Calculated properties

Formula  Space group  Theory  Result
AgSc(SO4)2  C2/m  DFT (r2SCAN)  electron mass (along b) 1.4 m_e; electron mass (at 2° from a) 5.6 m_e; electron mass (at 2° from the normal to the ab plane) 22 m_e
RhScMgO₄  Imma  DFT (r2SCAN)  electron mass (along c) 0.65 m_e; electron mass (along a) 0.70 m_e; electron mass (along b) 0.78 m_e
NiHgBaF₆  P-31c  r²SCAN+U  electron mass (in the ab plane) 0.70 m_e; electron mass (along c) 0.87 m_e
CdNaCsS₂  I-4m2  r²SCAN+rVV10  electron mass (in the ab plane) 0.28 m_e; electron mass (along c) 0.32 m_e
Ra2CeTaO6  C2/m  r²SCAN+U  electron mass (along b) 0.62 m_e; electron mass (at 2° from c) 0.63 m_e; electron mass (at 2° from the normal to the bc plane) 1.1 m_e
NpScBiO₆  P-31c  DFT (r2SCAN)  electron mass (in the ab plane) 3.1 m_e; electron mass (along c) 1.4 m_e
ReSm₃O₇  Amm2  DFT (r2SCAN)  electron mass (along c) 2.1 m_e
TlGeON  Pca2₁  r²SCAN+rVV10  electron mass (along c) 0.39 m_e; electron mass (along a) 0.45 m_e; electron mass (along b) 0.88 m_e
Pd₂AgLiF₆  R3  DFT (r2SCAN)  electron mass (in the ab plane) 4.9 m_e; electron mass (along c) 3.0 m_e
Mo₃SCl₇  P3m1  r²SCAN+U+rVV10  electron mass (in the ab plane) 1.2 m_e; electron mass (along c) 42 m_e
TlCdO(PO4)  C2/c  DFT (r2SCAN)  electron mass (along c) 0.33 m_e; electron mass (along b) 0.33 m_e; electron mass (normal to the bc plane) 0.42 m_e
FrNbAs₂O₈  C2/m  DFT (r2SCAN)  electron mass (along b) 0.68 m_e; electron mass (along a) 1.1 m_e